At the r2SCAN meta-GGA level, Li4CdO3 (R-3m, #166) shows a distance to the next valence band of 0.00 eV. At the r2SCAN meta-GGA level, PbZrO3 (Cm) shows a distance to the next valence band of 0.08 eV. At the r2SCAN meta-GGA level, K2Rh2GeO6 (C2/m) shows a distance to the next valence band of 0.00 eV. At the r2SCAN meta-GGA level, Bi10O12(SeO4)3 (C2, #5) shows a distance to the next valence band of 0.01 eV. According to r2SCAN+rVV10, C12H11NO3 (P-1, #2) has a distance to the next valence band of 0.03 eV. According to r2SCAN meta-GGA, Fr2K4Zn2O5 (C2/m, #12) has a distance to the next valence band of 0.13 eV. At the r2SCAN meta-GGA level, Ba2ErNbO6 (Fm-3m, #225) shows a distance to the next valence band of 0.00 eV. At the r2SCAN+rVV10 level, Cs3LuAs2 (Ibam, #72) shows a distance to the next valence band of 0.22 eV.